Computed values

[WC] TlInCuCl2Br2 (#65): heat of formation = -0.81 eV/atom
[MACE-MPA-0 (machine-learned potential)] Hf2V3Os (#166): average volume per atom = 16.3 Å³/atom
[r2SCAN+rVV10] Y2CrAlO6 (#123) (remark: not the ground state): magnetic moment per atom = 0.30 μB/atom
[DFT (PBEsol)] CaAsP2 (#2) (remark: doubtful: it relaxed to a cell whose proportions differ from the given one's by over 8%): shear sound speed (polycrystalline) = 2.962 km/s, θD from the mean sound velocity = 356.5 K
[AK13] Ti3Pt2NiSi3 (P3m1), +2% uniaxial strain along [11-20]: computed smallest valence-to-conduction band gap at the same k-point = 1.333 eV
[SevenNet-l3i5 (machine-learned potential)] Rh3Pt2 (R-3m): compression modulus = 246 GPa
[HSE06 hybrid DFT] H4Hg2N2BrCl (#25), -1.2% biaxial strain in the (001) plane: computed smallest valence-to-conduction band gap at the same k-point = 3.709 eV, hole effective mass mh* harmonically averaged over directions = 0.823 m_0, strain energy per atom = 0.823 meV atom⁻¹, average in-plane stress (tensile positive) = -0.584 GPa
[HSE06 hybrid DFT] CoPt4Ni2Cu (#99): density of states within about 0.2 eV of the Fermi energy = 0.349 states/eV per atom, spin polarization near the Fermi level = -33.33 %, max. atomic spin moment ms = 2.457 μB
[DFT (PBEsol)] Sr6CTeCl6 (#123): average volume per atom = 30.4 Å³/atom
[PBEsol+DMFT] CaRhFeAsP (#44): largest persistent d-electron local moment in the paramagnet = 0.352 μB, instantaneous d-shell moment (maximum over sites) = 1.773 μB, quasiparticle mass renormalisation = 1.291
[DFT (PBEsol)] Rh3Li2 (#166), on the lattice of Rh3Ni2: computed energy band gap = 0.00 eV
[MS0] BiNi2F9 (#150) (remark: doubtful: it includes the strain energy of another functional's geometry): heat of formation = -1.97 eV/atom